compound & case & theory & remark & result \\
\hline
amorphous InGaZnO$_{4}$ cooled from the melt at 3 K/ps & Zn atom (bonded to 4 O; 2.80 Å from the defect) at an O vacancy (charge +2; the missing O was bonded to 3 In; nearest metals In at 2.2 Å, In at 2.3 Å, In at 2.4 Å, Zn at 2.8 Å and Ga at 3.4 Å) & LAK on r2SCAN geometries & such values missed their lab check; a learned potential made the glass; includes a lasting rearrangement of the glass & ⁶⁷Zn quadrupolar coupling constant C_Q 19.2 MHz \\
amorphous indium zinc oxide with an atomic In:Zn ratio of 1:2 & Zn atom (bonded to 4 O; 2.47 Å from the defect) at interstitial H (charge -1; as a hydroxyl; nearest metals Zn at 2.3 Å, Zn at 2.4 Å, Zn at 2.5 Å, In at 2.8 Å and Zn at 3.0 Å) & LAK on r2SCAN geometries & such values missed their lab check; a learned potential made the glass; metals trap two of the electrons, and in HSE06 such forms are almost never as stable as charge +1 & ⁶⁷Zn quadrupolar coupling constant C_Q 39.5 MHz \\
amorphous multicomponent oxide with In, Ga and Zn cations in a mole ratio of 4:2:3 & Zn atom (bonded to 4 O; 3.24 Å from the defect) at interstitial H (charge -1; as a hydroxyl; nearest metals Zn at 2.5 Å, Zn at 2.5 Å, In at 2.6 Å, In at 2.9 Å and In at 3.0 Å) & HSE06 on r2SCAN geometries & such values missed their lab check; a learned potential made the glass; it may ionize in a larger cell; metals trap two of the electrons, and in HSE06 such forms are almost never as stable as charge +1 & ⁶⁷Zn quadrupolar coupling constant C_Q -11.4 MHz \\
amorphous indium zinc oxide with an atomic In:Zn ratio of 1:3 & Zn atom (bonded to 4 O; 2.67 Å from the defect) at interstitial H (charge -1; as a hydroxyl; nearest metals Zn at 2.3 Å, Zn at 2.3 Å, Zn at 2.4 Å, Zn at 2.5 Å and Zn at 2.7 Å) & LAK on r2SCAN geometries & such values missed their lab check; a learned potential made the glass; it may ionize in a larger cell; metals trap two of the electrons, and in HSE06 such forms are almost never as stable as charge +1; includes a lasting rearrangement of the glass & ⁶⁷Zn quadrupolar coupling constant C_Q 21.8 MHz \\
amorphous multicomponent oxide with In, Ga and Zn cations in a mole ratio of 1:1:4 & Zn atom (bonded to 4 O; 3.38 Å from the defect) at an O vacancy holding one H (charge -1; as H on metal; the missing O was bonded to 1 Ga and 2 Zn; nearest metals Zn at 1.6 Å, Zn at 1.7 Å, Zn at 2.1 Å, Zn at 2.2 Å and Zn at 3.3 Å) & LAK on r2SCAN geometries & such values missed their lab check; a learned potential made the glass; it may ionize in a larger cell; metals trap two of the electrons, and in HSE06 such forms are almost never as stable as charge +1; includes a lasting rearrangement of the glass & ⁶⁷Zn quadrupolar coupling constant C_Q 18.6 MHz \\
amorphous In-Ga-Zn oxide (In:Ga:Zn = 1:3:6) & Zn atom (bonded to 4 O; 2.23 Å from the defect) at an O vacancy (charge +2; the missing O was bonded to 2 In, 1 Ga and 1 Zn; nearest metals In at 2.0 Å, Zn at 2.2 Å, Ga at 2.3 Å, In at 2.7 Å and Zn at 3.3 Å) & DFT-r2SCAN & such values missed their lab check; a learned potential made the glass; includes a lasting rearrangement of the glass & ⁶⁷Zn quadrupolar coupling constant C_Q 23.6 MHz; asymmetry parameter η of the electric field gradient tensor 0.55 \\
amorphous gallium zinc oxide with an atomic Ga:Zn ratio of 1:2 & Zn atom (bonded to 4 O; 2.91 Å from the defect) at an O vacancy holding one H (charge -1; as H on metal; the missing O was bonded to 2 Ga and 2 Zn; nearest metals Ga at 1.8 Å, Zn at 2.6 Å, Zn at 2.8 Å, Zn at 3.3 Å and Zn at 3.4 Å) & LAK on r2SCAN geometries & such values missed their lab check; a learned potential made the glass; metals trap two of the electrons, and in HSE06 such forms are almost never as stable as charge +1; includes a lasting rearrangement of the glass & ⁶⁷Zn quadrupolar coupling constant C_Q 22.7 MHz \\
amorphous multicomponent oxide with In, Ga and Zn cations in a mole ratio of 2:1:3 & Zn atom (bonded to 4 O; 3.57 Å from the defect) at an O vacancy (charge 0; the missing O was bonded to 1 In, 1 Ga and 2 Zn; nearest metals Ga at 1.7 Å, In at 1.9 Å, Zn at 2.0 Å, Zn at 2.6 Å and Ga at 2.8 Å) & DFT-r2SCAN & such values missed their lab check; a learned potential made the glass; it may ionize in a larger cell & ⁶⁷Zn quadrupolar coupling constant C_Q 26.3 MHz; asymmetry parameter η of the electric field gradient tensor 0.44 \\
amorphous multicomponent oxide with In, Ga and Zn cations in a mole ratio of 1:1:2 & Zn atom (bonded to 5 O at 2.01 to 2.40 Å), pristine structure from quench run 2 & HSE06 on r2SCAN geometries & such values missed their lab check; a learned potential made the glass & ⁶⁷Zn quadrupolar coupling constant C_Q 7.1 MHz \\